Computed values

monoclinic Fe10SnPb (space group C2/m)
functional: r²SCAN
magnetization M: 2.11 μB per atom

Ca2MnBiO6 (space group C2/m)
functional: r²SCAN
magnetization M: 0.32 μB per atom

monoclinic MnNi2S6 (space group C2/m), two-dimensional (2D) nanosheet, number of layers: 2
functional: DFT-LDA
magnetization M: 0.32 μB per atom

cubic TiFeIrGa (space group F-43m), (1 1 0) surface plane, thickness t = 4.2 Å
functional: HSE
remark: doubtful
magnetization M: 0.40 μB per atom

monoclinic Fe2Pd8Sb (space group C2/m), (1 0 0) surface plane, thickness t = 13.3 Å
functional: HSE
magnetization M: 0.75 μB per atom

PdNi4, thin (110)-oriented layer, ≈9-Å-thick layer, film plane {100} in the underlying cubic frame, outermost Pd exchanged for Fe
functional: DFT-LDA
magnetization M: 0.81 μB per atom

monoclinic VSn2Se6 (space group C2/m), two-dimensional (2D) nanosheet, number of layers: 2
functional: HSE06+D3(BJ)
magnetization M: 0.11 μB per atom

rhombohedral Ru3Ir3Co (space group R3m)
functional: GGA-PBEsol
magnetization M: 0.23 μB per atom